DFT results

According to DD-PBE0 on HSE06 geometries, Cd on Ga's site next to Cd on Ga's site in wurtzite GaN (P63mc) (charge -1, spin 1/2, about Cs symmetry, nucleus: Ga with 4 N at 1.89 to 1.95 Å, 1.89 Å from the atom with the most spin, mean of 2 alike) (remark: the isotropic part lacks core polarization) has an isotropic ⁶⁹Ga hyperfine coupling a of -75.6 MHz and an axial ⁶⁹Ga hyperfine coupling b (A∥ = a + 2b) of -1.46 MHz.
According to r2SCAN on HSE06 geometries, a vacancy on the O sublattice complexed with substitutional Ca on the Ga site in β-gallium(III) oxide (charge +3, spin 1, on the Ga site with 4 O at a mean 1.84 Å and the O site with 3 Ga at a mean 1.91 Å, about C1 symmetry, nucleus: Ga with 4 O at 1.82 to 1.86 Å, 3.38 Å from the atom with the most spin) (remark: the isotropic part lacks core polarization; in a test radical the isotropic part was over 25% off the all-electron value) has an isotropic ⁶⁹Ga hyperfine coupling a of -10.4 MHz and an axial ⁶⁹Ga hyperfine coupling b (A∥ = a + 2b) of 0.30 MHz.